Computed values

| compound | space group | case | functional | result |
|---|---|---|---|---|
| cubic AgTeF$_{6}$ | Fm-3m, no. 225 | - | DFT (r2SCAN) | unit-cell parameter a 8.602 Å; ρ 3.647 g/cm³; nearest-neighbor distance averaged over all atoms 2.028 Å; minimum first-shell distance around F 1.987 Å; maximum first-shell F–neighbour separation r$_{max}$ 1.987 Å |
| rhombohedral MgInAlO$_{4}$ | R3m, no. 160 | +2% uniaxial strain along [0001] | HSE06+BSE | RI at 589 nm (incl. excitons) 1.902 |
| cubic Au$_{3}$PS$_{4}$ | P-43m, no. 215 | - | MS2 | N(E) within ~0.2 eV of E$_{F}$ 0.089 states/eV per atom |
| Ba2GeO4 | Ama2 | - | rigid-ion Morse (force field) | lowest Γ-point phonon frequency excluding acoustic modes (imaginary reported as negative) 19.48 cm^-1 |
| tetragonal Pd$_{3}$Pt | I4/mmm, no. 139 | - | DFT-PBEsol | N(E) within ~0.2 eV of E$_{F}$ 2.027 states/eV per atom; Fermi-surface average of v$_{F}$ 2.698 10⁵ m/s; Drude plasma energy ħω_p averaged over directions 6.729 eV; in-plane Drude plasma frequency 6.931 eV; Drude plasma frequency for light polarized along c 6.307 eV; direction-averaged ρλ 4.352 10⁻¹⁶ Ω m² |
| rhombohedral CaLaNS | R3m, no. 160 | - | PET-MAD-S 1.6 (machine-learned potential) | E$_{form}$ -1.98 eV/atom |
| trigonal Ga$_{2}$AlPAs$_{2}$ | P3m1, no. 156 | -0.75% biaxial strain in the (0001) plane | hybrid DFT (HSE06) | calculated minimum direct band gap 2.080 eV |
| Ti6CuTe2 | P-62m | - | AM05 | cell volume per atom 17.1 Å^3/atom |